individual S atom on an uncovered RuAl(110) substrate; r2SCAN+rVV10 (remark: not checked against measurements; the program warned about an electronic state; the slab's magnetism may be an artefact); adatom adsorption energy, E$_{ads}$ = E(slab+atom) − E(slab) − E(atom): -5.477 eV